Computed values

Compound	Symmetry	Functional	Result
GaNiF6	R-3, rhombohedral	r²SCAN+U	m*_DOS (electrons) 12 m_0; conduction-band effective DOS at 300 K 1.1e+21 per cm³; gap to the next-higher conduction band in the same spin channel 1.42 eV; hole effective mass m_h* 5.3 m_0; hole density-of-states effective mass 10 m_0; effective density of states in the valence band at 300 K 8.1e+20 per cm³
PuSrKBr6	P-31c, trigonal	r²SCAN+rVV10	absolute local spin moment on Pu including SOC 4.64 Bohr magnetons; total spin magnetic moment with spin-orbit coupling 4.86 μB per formula unit
Zr8C3ON4	R-3m, rhombohedral	r²SCAN	heat of formation -1.74 eV atom⁻¹
Al5MoTi6	Cmmm, orthorhombic	r²SCAN	V_zz(Mo) 0.87 ×10²¹ V/m²; (V_xx − V_yy)/V_zz at the Mo site 0.73; unsigned quadrupole coupling constant (QCC) of Mo 0.464 MHz; highest Mo NQR frequency 0.128 MHz